Formula, Symmetry, Functional, Permittivity at 633 nm (ε1), Permittivity at 633 nm (ε2)
As1 La4 Sb2 Te1, "P2/m, #10", r2SCAN+rVV10, 9.4, 7.7
Cu2 Ir1 Mg3, "P-3m1, #164", DFT-r2SCAN, -13, 14
YRuIr2B, P4/mmm, DFT-r2SCAN, 14, 15
Ag1 Ca3 Mg1, "P21/m, #11", DFT-r2SCAN, -11, 5.5